First-principles data

Crystal & System & Theory & Remark & ⁶⁷Zn quadrupolar coupling constant C_Q [MHz] & EFG asymmetry parameter η \\
\hline
melt-quenched amorphous InGaZnO$_4$ (quench rate 270 K/ps) & Zn atom (bonded to 5 O; 2.33 Å from the defect) at interstitial H (charge +1; as a hydroxyl; nearest metals Zn at 2.3 Å, In at 2.6 Å, Ga at 2.6 Å, Zn at 2.7 Å and In at 3.0 Å) & r²SCAN & such values missed their lab check; a learned potential made the glass & 16.8 & 0.08 \\